DFT results

Crystal  Space group  lab value  Functional  Remark  Result
Sr-Ca-Zn compound SrCa₃Zn₄  P4/mmm  -  r²SCAN  -  stiffness coefficient c11 69.7 GPa; stiffness coefficient c12 8.5 GPa; stiffness coefficient c13 23.8 GPa; stiffness coefficient c33 53.1 GPa; stiffness coefficient c44 26.4 GPa; stiffness coefficient c66 15.1 GPa
Sr5Ca2Sn3N2  Cmmm  -  r²SCAN  metallic, and in good metals electrons carry most of the heat  Pugh's ductility index (B/G) 1.27; P-wave velocity VP 4.42 km s⁻¹; S-wave velocity VS 2.74 km s⁻¹; average speed of sound 3.02 km s⁻¹; Debye temperature (ΘD) 298 K; κph,min 0.60 W/m-K
yttrium ruthenium silicide (YRuSi₂)  Pnma  -  r²SCAN  -  bare Drude plasma energy 2.72 eV; smallest eigenvalue of the unscreened plasma frequency tensor 1.94 eV; lowest plasmon frequency 18.24 eV; localised surface plasmon Q factor (−ε1/ε2) for 633 nm light 0.01; solar absorptance of an opaque sample 46 %; luminous transmittance of a 10 nm thick film 31 %
C₁₅H₁₂N₂OS  P1̄  -  r2SCAN+rVV10 shifted to the HSE06 gap  -  long-wavelength index of refraction 2.03; high-frequency dielectric constant 4.12; n at 589 nm 2.29; birefringence in the long-wavelength limit 0.807; birefringence (λ = 589 nm) 1.283; energy at which direct absorption first reaches 1 per micrometre 2.74 eV
sodium tripolyphosphate (Na₅P₃O₁₀)  C2/c  Na5P3O10 (β): refractive index = 1.477 (at 589 nm, middle principal value)  r2SCAN shifted to the HSE06 gap  -  n at 589 nm along the indicatrix axis 22° from the crystallographic c axis 1.50; refractive index n along [010] at λ = 589 nm 1.51; refractive index at 589 nm for light polarized at 15° to a 1.52
ScRh3Al2  P-3m1  -  r²SCAN  -  interband ε2 at 0.5 eV 47; interband ε2 at 0.75 eV 38; interband ε2 at 1 eV 33; interband ε2 at 1.25 eV 33; interband ε2 at 1.5 eV 25; interband ε2 at 2 eV 19
Ti-Rh-Ga compound TiRhGa  P6₃/mmc  -  r²SCAN  -  average Ti Bader charge 1.27 e; average Rh Bader charge -1.24 e; average Ga Bader charge -0.02 e
BaCa3Te4  P63/mmc  -  r2SCAN+rVV10  -  average Ba Bader charge 1.37 e; average Ca Bader charge 1.48 e; average Te Bader charge -1.45 e